Simulation summary

Q: What does r2SCAN+rVV10 give for the short-circuited Zr/wz-AlN/Zr heterostructure with all layers (0001)-oriented (8 cation planes thick, hcp Zr strained to fit the film, single domain, at the interface that the polarization points away from) (remark: not checked against measurements; an electrode reconstructed; an interface reacted)?
A: The interface distance d from the film's terminal cations to the electrode's first atomic layer is 2.26 Å, the buckling of the interfacial electrode plane is 0.00 Å, the total Bader charge in the interface-side half of the electrode slab is 27.56 e/nm², the average Bader charge of the film's outermost N atoms is -1.86 e and the largest outward offset of the film's N from its terminal cation layer is 3.61 Å.